r2SCAN+rVV10 predicts that Ag2HgSe2 (P2_1/c, no. 14) has a calculated density of 8.49 g/cm^3, a decomposition energy (negative if stable) of 10 meV atom⁻¹ and a cohesive energy of the solid of 2.66 eV/atom. DFT (r2SCAN) gives In2IrO6 (P321, no. 150) a maximum local moment m_max of 1.08 μ_B, a saturation magnetisation μ_0M_s of 0.00 T and an energy by which FM order is favored over the best competing order of -71 meV per magnetic atom. DFT (r2SCAN) predicts that Nb3Mo (Fm-3m) has a shear modulus of 28 GPa and a Young's modulus of elasticity of 79 GPa. DFT (r2SCAN) predicts that a SrRu2B2(110) slab (Fddd, no. 70) has a work function of 3.9 eV. hybrid DFT (HSE06) predicts that InNbO3 (I4_1md, no. 109) has a calculated smallest valence-to-conduction band separation at the same k-point of 1.00 eV and a calculated band-gap energy (incl. SOC) of 0.44 eV. a search for surface states (r2SCAN) gives TlY3O6 (R-3, no. 148) (remark: may differ on a face or cut of like energy) a calculated energy range of the band gap covered by surface states of 2.83 eV. DFT (r2SCAN) gives Nd3Ir (Pnma, no. 62) a volume per atom of 30 Å³ per atom. r2SCAN+U predicts that Ca3FeScSi3O12 (Ia-3) has a maximum local moment m_max of 4.08 μ_B, a saturation magnetisation μ_0M_s of 0.00 T and an energy by which FM order is favored over the best competing order of -4 meV per magnetic atom. r2SCAN+rVV10 gives Cd7P10 (Fdd2, no. 43) a calculated density of 4.97 g/cm^3, a decomposition energy (negative if stable) of 7 meV atom⁻¹ and a cohesive energy of the solid of 2.79 eV/atom. DFT (r2SCAN) predicts that the (101) surface of AgGaO2 (I-42d) has a γ_surf of 1.0 J/m2. DFT (r2SCAN) gives VWO4 (Pbcn) a shear modulus of 116 GPa and a Young's modulus of elasticity of 300 GPa. DFT (r2SCAN) predicts that a Gd3Rh2Tl3(10-10) slab (P-62m, no. 189) has a H adsorption energy (r2SCAN) of -0.49 eV, a DFT-r2SCAN CH3 adsorption energy of 0.16 eV and an E_ads(H) − E_ads(CH3) (r²SCAN) of -0.65 eV. DFT (PBEsol) predicts that the (211) surface of Ni2VAl (Fm-3m) (no spin) has a work function of 4.4 eV. r2SCAN+rVV10 gives the (-111) surface of HfSn15H64 (P1) a γ_surf of 0.1 J/m2. DFT (r2SCAN) gives a neutral copper vacancy in Ba2Cu3VS6 (C2/c, no. 15) a change in net spin moment caused by a single vacancy of 0.00 μ_B. DFT (r2SCAN) predicts that a Zn16PSe15(021) slab (Cm, no. 8) has a γ_surf of 0.4 J/m2. DD-r2SCANH with spin-orbit coupling predicts that CuAuAl2O4 (P-6m2, no. 187) has a minimum direct energy gap less the fundamental gap with the dielectric-dependent hybrid DD-r²SCANH of 0.51 eV. DFT (r2SCAN) gives La2Rh3Ga (R-3m) a formation enthalpy of -0.9 eV/atom. r2SCAN+rVV10 gives W2CuAl5 (P-4m2, no. 115) a mean surface energy of the equilibrium morphology of 2.38 J/m2, a flatness of the minimum-surface-energy crystal shape of 1.111, an elongation of the equilibrium morphology of 1, a sphericity of the Wulff shape of 0.93 and an E_form (5 nm NP) of 0.090 eV/atom. r2SCAN+rVV10 gives Hg8Cd7NbTe8Se8 (P1, no. 1) (remark: the magnetic order is undecided) a magnetic moment of 0.1 Bohr magnetons per atom. DFT (r2SCAN) gives MoCoAs (Pnma) a compression modulus of 216 GPa. hybrid DFT (HSE06) predicts that Cu2HgSnTe2S2 (C2, no. 5) has a calculated E_g of 0.6 eV. DFT (r2SCAN) gives the (112) surface of YPtAl (Pnma) a γ_surf of 1.5 J/m2. DFT (r2SCAN) predicts that a La3Co4Si4(110) slab (I-43m, no. 217) has a work function of 2.5 eV.